LDA gives PbSi5C6 (space group P3m1) (-1.2% biaxial strain in the (0001) plane) a mean atomic volume of 10.9 Å^3/atom. PBEsol predicts that N4 Si2 Zr1 (space group R3m, #160) (remark: without LO-TO splitting) has a top zone-centre optical mode of 917 cm⁻¹. PBE predicts that Sn2SSe (space group R-3m) (on the lattice of Pb2SSe) has a bulk modulus B_0 of 36 GPa. r2SCAN predicts that Mo1 O6 W1 (space group P4/nmm, #129) has a mean atomic volume of 14.1 Å^3/atom. r2SCAN+rVV10 gives SnSi11 (space group C2) a mean atomic volume of 21.0 Å^3/atom. r2SCAN gives C1 N1 Ta1 V1 (space group P31m, #157) (-1.5% uniaxial strain along [11-20]) a mean atomic volume of 10.0 Å^3/atom. LDA predicts that an ultrathin sheet of S2 Sn1 has an IP of 6.87 eV. PBE predicts that Hf2Ti2C3N (space group R3m) has a formation enthalpy of -1.15 eV per atom.